Simulation summary

SnWS5 (space group C2) was studied in WC (remark: doubtful: the gap is so narrow that the bands may be inverted), where its hole eff. mass (directional harmonic avg.) equals 0.224 m₀.
Within GGA-PBEsol, MgPbZr$_2$O$_6$ (space group Pmm2, No. 25) is found to have a hole eff. mass (directional harmonic avg.) of 1.642 m₀.
Within GGA-PBE, Hf$_2$ZrS$_6$ (space group P$\bar{3}$m1, No. 164) is found to have a hole eff. mass (directional harmonic avg.) of 0.658 m₀.
Within GGA-PBE, a sheet of platinum disulphide (under an in-plane biaxial strain of +2%) is found to have a hole eff. mass (directional harmonic avg.) of 0.815 m₀, a strain energy per atom of 9.231 meV atom⁻¹ and a mean normal membrane stress (tension positive) of 2.080 N/m.
BaSrZr$_2$O$_6$ (space group Amm2, No. 38) (under uniaxial strain of +1.2% in the [001] direction) was studied in r²SCAN (remark: doubtful), where its hole eff. mass (directional harmonic avg.) equals 1.347 m₀.
w-boron nitride (space group P6$_3$mc, No. 186) (under biaxial strain of -1.6% in the (11$\bar{2}$0) plane) was studied in GFN1-xTB (tight binding), where its hole eff. mass (directional harmonic avg.) equals 0.991 m₀, its strain energy per atom equals 9.895 meV atom⁻¹ and its average in-plane stress (tensile positive) equals -17.23 GPa.
A sheet of ScTeCl (+2% uniaxial strain along a shortest lattice vector) was studied in r²SCAN+rVV10, where its hole eff. mass (directional harmonic avg.) equals 1.679 m₀.
Ga8Se7S (space group Pm) was studied in r²SCAN+D3(BJ), where its hole eff. mass (directional harmonic avg.) equals 0.334 m₀.
Within vdW-DF-C09, Cs2SiCl2F4 (space group I4/mmm) (-1% biaxial strain in the (110) plane) is found to have a hole eff. mass (directional harmonic avg.) of 1.758 m₀, a strain energy per atom of 0.515 meV atom⁻¹ and an average in-plane stress (tensile positive) of -0.412 GPa.
InAlO$_3$ (space group R$\bar{3}$c, No. 167) was studied in GGA-PBE (remark: doubtful), where its hole eff. mass (directional harmonic avg.) equals 1.894 m₀.
KTlAl2Cl8 (space group Cmmm) was studied in RPBE (remark: doubtful), where its hole eff. mass (directional harmonic avg.) equals 2.748 m₀.
Within r²SCAN, a sheet of Sn$_2$BiPCl$_2$ is found to have a hole eff. mass (directional harmonic avg.) of 0.137 m₀.
Within GGA-PBEsol, InScO$_3$ (space group R32, No. 155) (remark: doubtful) is found to have a hole eff. mass (directional harmonic avg.) of 1.371 m₀.
NaZnHCl2 (space group Pmmm, #47) (under 15 GPa pressure) was studied in LDA, where its hole eff. mass (directional harmonic avg.) equals 0.957 m₀.
Within GGA-PBE, cubic perovskite barium zirconium oxide (under biaxial strain of -3% in the (001) plane) (remark: doubtful) is found to have a hole eff. mass (directional harmonic avg.) of 1.216 m₀.
Within GGA-PBEsol, Pb$_2$TiSnO$_6$ (space group P4/mmm, No. 123) (remark: doubtful) is found to have a hole eff. mass (directional harmonic avg.) of 0.486 m₀.